Simulation summary

Task: estimate the HSE06 ΔSCF on r²SCAN geometries result for C on O's site next to Y on Zr's site in monoclinic ZrO2 (P21/c) (charge -1, on the O site with 4 Zr at 2.15 to 2.27 Å, atom: O with 2 Zr at 2.01 to 2.11 Å and 1 Y at 2.22 Å, 2.2 Å from the defect) (remark: such values missed their lab check).
Answer: O 1s binding energy shift with respect to the corresponding site in the pristine bulk -0.60 eV and O 1s XPS chemical shift vs. the mean of all oxygen sites in the defect-free crystal -0.85 eV

Task: estimate the HSE06 ΔSCF on r²SCAN geometries result for an O atom (neighbours Ga at 1.86 Å (which has 5 O), Ga at 1.90 Å (5 O), In at 2.27 Å (6 O)) in amorphous mixed oxide of indium, gallium and zinc in the atomic proportions 3:2:1 (defect-free, quenched sample 8) (remark: not checked against measurements; a learned potential made the glass).
Answer: O 1s core-level shift (CLS) from the mean O binding energy in the pristine film -0.53 eV

Q: What does r²SCAN ΔSCF on r²SCAN+rVV10 geometries give for an O atom (in a molecule with no bond to the surface; bonded to C and Hf; O-C 1.39 Å, O-Hf 1.93 Å; one of 3 alike) of intact adsorbed Hf(OMe)4 on Ru(0001), with a full layer of H in fcc hollows (coverage 0.99 per nm²) (remark: not checked against measurements; the hole is probably overscreened in this small cell)?
A: The core-level O 1s binding-energy shift (relative to O bonded to C and Hf in gaseous Hf(OMe)4, after adding the adsorbate-free surface's work function) is -0.84 eV and the final-state (screening) part of the O 1s shift (relative to O bonded to C and Hf in gaseous Hf(OMe)4, after adding the adsorbate-free surface's work function) is -1.56 eV.

Task: estimate the HSE06 ΔSCF on r²SCAN geometries result for an O atom (neighbours Ga at 1.91 Å (which has 5 O), Zn at 2.01 Å (5 O), Zn at 2.06 Å (4 O), Zn at 2.07 Å (4 O); 2.72 Å from the defect) at an O vacancy (charge 0; the missing O was bonded to 2 Ga and 1 Zn; nearest metals Ga at 1.5 Å, Ga at 1.6 Å, Zn at 2.3 Å, Zn at 3.3 Å and Ga at 3.6 Å) in amorphous Ga-Zn oxide (Ga:Zn = 1:1) (remark: not checked against measurements; a learned potential made the glass).
Answer: O 1s core-level shift (CLS) from the mean O binding energy in the pristine film -0.47 eV

Q: What does HSE06 ΔSCF on r²SCAN geometries give for an O atom (neighbours Ga at 1.86 Å (which has 5 O), Ga at 1.93 Å (5 O), In at 2.44 Å (6 O); 2.87 Å from the defect) at an O vacancy (charge +2; the missing O was bonded to 1 In and 2 Ga; nearest metals Ga at 2.1 Å, Ga at 2.4 Å, Ga at 2.8 Å, In at 3.2 Å and Ga at 3.4 Å) in amorphous In-Ga-O with In:Ga = 1:2 (remark: not checked against measurements; a learned potential made the glass; includes a lasting rearrangement of the glass; without the cell's charged background, about 0.2 eV higher per unit of positive charge)?
A: The O 1s core-level shift (CLS) from the mean O binding energy in the pristine film is -0.62 eV.

Q: What does LAK ΔSCF on r²SCAN geometries give for an O atom (neighbours In at 2.15 Å (which has 5 O), In at 2.17 Å (5 O), In at 2.27 Å (6 O), In at 2.38 Å (6 O); 2.65 Å from the defect) at an O vacancy (charge +2; the missing O was bonded to 4 In; nearest metals In at 2.2 Å, In at 2.4 Å, In at 2.5 Å, In at 2.8 Å and Zn at 3.3 Å) in amorphous mixed oxide of indium, gallium and zinc in the atomic proportions 3:1:1 (remark: not checked against measurements; a learned potential made the glass; includes a lasting rearrangement of the glass; without the cell's charged background, about 0.2 eV higher per unit of positive charge)?
A: The O 1s core-level shift (CLS) from the mean O binding energy in the pristine film is 0.36 eV.

Task: estimate the HSE06 ΔSCF on r²SCAN geometries result for a hydroxyl's O at an O vacancy holding two H (charge +2) in amorphous mixed oxide of indium, gallium and zinc in the atomic proportions 1:3:6 (remark: a learned potential made the glass; without the cell's charged background, about 0.2 eV higher per unit of positive charge; some sites aren't minima in HSE06; some sites include a lasting rearrangement of the glass).
Answer: O 1s BE shift vs. the defect-free film's O mean (average of 8 sites) 1.58 eV, ΔBE(O 1s) relative to the O mean in the defect-free film (min of 8 sites) 1.00 eV and O 1s core-level binding energy shift relative to the O average in the defect-free film (maximum over 8 sites) 2.12 eV

Task: estimate the PBEsol ΔSCF on r²SCAN+rVV10 geometries result for an O atom (in O4Ru; bonded to Ru, and to Si of the surface) of reacted RuO4 (turned into CH3O4Ru (with CH3 from the slab, on Si)) on α-cristobalite SiO<sub>2</sub>(101) slab with 4.9 Si-bound CH<sub>3</sub> per nm² of surface (coverage 0.61 per nm²) (remark: not checked against measurements; other products may be lower).
Answer: ΔBE(O 1s) vs. O bonded to Ru in RuO<sub>4</sub>(g) -2.83 eV

Q: What does r²SCAN ΔSCF give for a random atom in amorphous mixed oxide of indium, gallium and zinc in the atomic proportions 2:3:1 (defect-free) (remark: not checked against measurements; a learned potential made the glass)?
A: The mean O 1s core-level binding-energy shift over the 4 sites bonded to 3 Ga (relative to the O mean in the defect-free film) is 0.66 eV, the ΔE<sub>B</sub>(O 1s) averaged over the 9 sites with a first coordination shell of 2 In and 1 Ga, measured from the mean O value in the film without defects is -0.26 eV, the ΔE<sub>B</sub>(O 1s) averaged over the 3 sites with a first coordination shell of 2 In and 2 Ga, measured from the mean O value in the film without defects is 0.51 eV, the mean O 1s core-level binding-energy shift over the 6 sites bonded to 2 In, 1 Ga and 1 Zn (relative to the O mean in the defect-free film) is -0.36 eV, the ΔE<sub>B</sub>(O 1s) averaged over the 13 sites with a first coordination shell of 1 In and 2 Ga, measured from the mean O value in the film without defects is 0.01 eV and the mean O 1s core-level binding-energy shift over the 4 sites bonded to 1 In, 2 Ga and 1 Zn (relative to the O mean in the defect-free film) is 0.32 eV.

Q: What does r²SCAN ΔSCF on HSE06 geometries give for an O atom (bonded to 2 Si at 1.60 to 1.64 Å with an angle of 150°; 3.0 Å from the defect's centre; 4.2 Å into the amorphous SiO2 from the interface) at interstitial H (charge -1; 4.5 Å into the amorphous SiO2 from the interface) in a stack of SiO<sub>2</sub>/Si<sub>0.75</sub>Ge<sub>0.25</sub>(001) strained to Si (remark: atoms' shifts narrowly missed their lab check; one small model of the interface; the alloy is an ordered stand-in)?
A: The XPS binding-energy shift of O 1s from the same atom's defect-free value is -0.86 eV.

Q: What does HSE06 ΔSCF give for an O atom (bonded to 1 Si at 1.60 Å and 1 Ga at 1.84 Å with an angle of 124°; 3.5 Å from the defect's centre; 0.7 Å into the amorphous SiO2 from the interface) at an N vacancy with added 2 H (charge 0; spin moment 1 μB; 0.3 Å into the amorphous SiO2 from the interface) in a stack of SiO<sub>2</sub> layer on the (1-100) surface of GaN (remark: atoms' shifts narrowly missed their lab check; one small model of the interface; the mean of any spin-split line; atoms move off their sites; a lower structure may be missing)?
A: The XPS binding-energy shift of O 1s from the same atom's defect-free value is -0.04 eV.

Task: estimate the LAK ΔSCF on r²SCAN geometries result for an O atom (neighbours Ga at 1.93 Å (which has 5 O), In at 2.16 Å (5 O), In at 2.20 Å (6 O), In at 2.25 Å (5 O); 2.39 Å from the defect) at an O vacancy holding one H (charge +1; as H on metal; the missing O was bonded to 2 In and 2 Ga; nearest metals Ga at 2.0 Å, In at 2.0 Å, In at 2.2 Å, Ga at 2.5 Å and Ga at 3.7 Å) in amorphous In-Ga-O with In:Ga = 2:1 (remark: not checked against measurements; a learned potential made the glass; without the cell's charged background, about 0.2 eV higher per unit of positive charge).
Answer: O 1s core-level shift (CLS) from the mean O binding energy in the pristine film 0.46 eV